According to PBEsol0, Ruddlesden-Popper Ba2SnO4 in I4/mmm (+3% shear strain between [001] and [100]) has a calculated band gap of 5.35 eV.
According to HSE06, B2 CuPd has an electronic DOS in a window of about ±0.4 eV centered on the Fermi energy of 0.381 states/eV per atom.
According to PBEsol, Mn2FeIn in P4/mmm has a volume of 13.6 Å³ per atom.
According to LDA, hexagonal LiNbTe2 in P6_3/mmc has a directionally averaged hole effective mass (harmonic mean) of 0.805 mₑ.